* CsBiF4 in C2, No. 5: DD-r2SCANH calculated direct band gap 8.307 eV
* Hf5Mn4Ru in P4/mmm, No. 123: DFT-PBEsol mean atomic volume 15 Å3/atom
* MgVO3 in R-3, No. 148, spins ferromagnetic: r2SCAN+D3(BJ)-ATM total magnetic moment per atom 0.2 μB/atom
* Na3LiB4C4 in P-6m2: PET-OMAD-S (machine-learned potential) formation energy -0.1 eV/atom
* Ti6CrSb2 in Amm2, No. 38, -2% uniaxial strain along [001]: MACE-MPA-0 (machine-learned potential) (remark: doubtful: it relaxed to a cell whose proportions differ from the given one's by over 8%) E_strained − E_unstrained 2.373 meV/atom, uniaxial stress (+ tensile, − compressive) -2.217 GPa
* CS2 in P42/mnm, No. 136, at 1.5 GPa: hybrid DFT (HSE06) electron band mass 0.84 m_e
* SrMnSi in P4/nmm: DFT (r2SCAN) density of electronic states g(E) within roughly 0.2 eV on either side of the Fermi level 0.517 states/eV per atom, electron spin polarization in an energy window around EF -28.70 %, max. atomic spin moment ms 2.474 Bohr magnetons
* Mo4Ru5Ag in C2/m, No. 12: DFT (r2SCAN) first-shell ⟨d⟩ at the Mo site 2.827 Å
* La2GeBr2 in P-3m1, No. 164: MVS electron band mass 0.41 m_e
* BiI2 in C2/m, No. 12: M06-SX calculated bandgap energy 1.5 eV
* MgNbCo2 in Fm-3m, No. 225: LAK total magnetic moment per atom 0.3 μB/atom
* chalcopyrite CuBSe2: DD-r2SCANH strong optical absorption onset E_onset at 10 μm⁻¹ 3.370 eV, R(589 nm) 25.64 %, real part of the complex refractive index at 589 nm 3.051, k at 589 nm 0.000, real part of the complex refractive index at 193 nm 2.607, k at 193 nm 1.141